Ruddlesden-Popper Ca4Hf3O10, (001) film at 0% biaxial strain, space group P21/c, the ideal Ruddlesden-Popper cell's axes a ≤ b / PBEsol on r2SCAN+rVV10 geometries (remark: not checked against measurements; the Ruddlesden-Popper cell can't hold tilts that may lower it) / mean Born effective charge Z*aa of Ca: 2.38 e / mean Born charge of calcium in the b direction: 2.38 e / mean cc component of the Born effective charge tensor of Ca: 2.48 e / mean Born effective charge Z*aa of Hf: 5.58 e / mean Born charge of hafnium in the b direction: 5.58 e / mean cc component of the Born effective charge tensor of Hf: 5.22 e
attack of HF(aq) that breaks the Si–N bond of SiF3-NHSiH3 (a cluster representing silicon nitride), extra explicit waters: 2, etchant: 1 M, mechanism: associative / r2SCAN-D4/SMD//B3LYP-D4 (remark: this method missed its lab check) / ΔG of the product complex vs. separated reactants (25 °C): -64.7 kJ mol⁻¹
amorphous Ga-Zn oxide (Ga:Zn = 5:1), Zn atom (bonded to 3 O at 1.88 to 2.00 Å), defect-free, quenched sample 6 / LAK on r2SCAN geometries (remark: such values missed their lab check; a learned potential made the glass) / ⁶⁷Zn quadrupolar coupling constant C_Q: 37.7 MHz
Ti(0001) (clean surface), ordered monolayer of the carboxylic acid C7H6O2 (R-COOH → RCOO* + ½ H2, R = phenyl), packing density 3.37 molecules/nm², 1 per supercell / optB88-vdW on rev-vdW-DF2 geometries (remark: not checked against measurements; r2SCAN+rVV10's magnetism here may be an artefact; a carboxylate has bent over, and binds through its carbon too; without spin, though the layer may be magnetic) / monolayer formation energy per molecule from the uncoated substrate and the vapor (negative values favorable): -5.41 eV
a single Ti adatom on Ta(110) under 1.5% of biaxial compression / r2SCAN+rVV10 (remark: not checked against measurements; functionals disagree on its spin) / lowest-barrier direction's hop activation energy: 0.137 eV
gaseous SnMe(vinyl), name: methyl(vinyl)tin / binary-encounter-Bethe (BEB) theory on Hartree-Fock orbitals with an ωB97M-V threshold (remark: this method missed its lab check) / maximum total electron-impact ionization cross section: 12.6 Å²
the reaction AlH(CH3)* → AlH* + CH3* on Al-terminated D023-ZrAl3(110) / rev-vdW-DF2 (remark: this method puts whole depositions too far uphill) / reaction energy relative to isolated adsorbed species, without coadsorbate interactions: 0.40 eV
HCO* on Ru(10-15) bearing 2.4 pre-adsorbed N,N′-dimethylacetamidinate (Me-amd) ligands per nm², 1.69 nm² cell, Me-amd: N,N'-dimethylacetamidinate / r2SCAN+rVV10//rev-vdW-DF2 (remark: the same calculation in rev-vdW-DF2 missed its lab check on clean surfaces; an adsorbed state may be short-lived) / E_form (ref. CH4(g), H2O(g), H2(g)): 0.81 eV
single Zr-for-Ti substitution 1.3 Å under the Al-terminated (110) face of γ-phase TiAl, Miller indices refer to the four-atom cell / rev-vdW-DF2 (remark: this method missed its lab check on pure metals) / E_sub (Zr replacing Ti, solid Zr and Ti as references): 0.00 eV / ΔE_seg (this site minus the equivalent site at 4.2 Å depth): -0.08 eV
amorphous Ta3N5, reaction Ta-N + CH3OH → Ta-OCH3 + H-N of one molecule with one Ta-N bond, at one 1.98 Å bond picked for a low transition state, with the attacked Ta bonded to 5 N, and the leaving N to 3 Ta at angles of 95° and 159° to the bond / rev-vdW-DF2 on r2SCAN+rVV10 geometries (remark: not checked against measurements; a learned potential made the glass; other bonds change too; the search is unsure in glasses with a metal) / pre-reactive complex energy relative to the separated reactants (free molecule and empty glass): 0.74 eV
a-As2Se3, one H2 molecule, at the bottleneck of one simulation cell, centered 1.98 Å from the nearest atom of the unperturbed glass, shortest guest–host contact H···Se 2.56 Å / r2SCAN+rVV10 (remark: not checked against measurements; a learned potential made the glass) / permeation activation energy EP (maximum along the most favorable pathway through the glass, measured from the free gas): 0.54 eV / diffusion barrier (highest point on the lowest-barrier path through the glass, relative to the lowest-energy site): 0.59 eV / ZPE-corrected minus uncorrected permeation barrier: 0.10 eV
O-covered Ir(111) (0.25 ML, fcc sites, 2×2), Si atom (in C2H6ClSi; bonded to 2 C and Cl, and to O of the surface) of reacted SiMe2Cl2 (split into C2H6ClSi (on Ir and O) and Cl (on Ir)), adsorption density 0.98 nm⁻² / r2SCAN ΔSCF on r2SCAN+rVV10 geometries (remark: its lab check passed, but had no case like this; other products may be lower) / Si 2p3/2 BE (vs. EF, one-point calibration to experiment): 100.65 eV